Simulation summary

formula, space group, method, result
Ca₂MoO₄, Pbca, r2SCAN+U, free path beyond which half of the heat is carried at 300 K by the Boltzmann equation in r2SCAN+U 29.2 nm; share of the heat-carrying phonons' scattering that is by four-phonon collisions at 300 K by the Boltzmann equation in r2SCAN+U 4.9 %
triclinic CuWO₄, P-1, r2SCAN+U, free path beyond which half of the heat is carried at 300 K by the Boltzmann equation in r2SCAN+U 31.6 nm; share of the heat-carrying phonons' scattering that is by four-phonon collisions at 300 K by the Boltzmann equation in r2SCAN+U 12.0 %
inverse spinel NiFe₂O₄, Imma, r2SCAN+U, free path beyond which half of the heat is carried at 300 K by the Boltzmann equation in r2SCAN+U 175.5 nm; share of the heat-carrying phonons' scattering that is by four-phonon collisions at 300 K by the Boltzmann equation in r2SCAN+U 3.7 %; rise in the lattice thermal conductivity in r2SCAN+U at 300 K with one isotope of each element 1.0 %
Mg₂VO₃, P-3m1, r2SCAN+U, free path beyond which half of the heat is carried at 300 K by the Boltzmann equation in r2SCAN+U 27.5 nm; share of the heat-carrying phonons' scattering that is by four-phonon collisions at 300 K by the Boltzmann equation in r2SCAN+U 7.1 %; share of the lattice thermal conductivity in r2SCAN+U at 300 K that is left in grains of 50 nm 54.9 %